r2SCAN+rVV10 gives Ba$_{2}$MgPd$_{2}$Al (Ibam, no. 72) an electric field gradient V$_{zz}$ at Al of -0.74 ×10²¹ V/m², an asymmetry parameter of the electric field gradient at Al of 0.15, a magnitude of C$_{Q}$(Al) of 2.64 MHz and a maximum aluminum nuclear quadrupole resonance (NQR) frequency of 0.787 MHz. r2SCAN+rVV10 predicts that CsCaAsI$_{6}$ (P312, no. 149) has an electric field gradient V$_{zz}$ at Cs of -4.12 ×10²¹ V/m², an asymmetry parameter of the electric field gradient at Cs of 0.00, a magnitude of C$_{Q}$(Cs) of 0.342 MHz, a maximum cesium nuclear quadrupole resonance (NQR) frequency of 0.073 MHz, an electric field gradient V$_{zz}$ at Ca of 0.45 ×10²¹ V/m² and an asymmetry parameter of the electric field gradient at Ca of 0.00.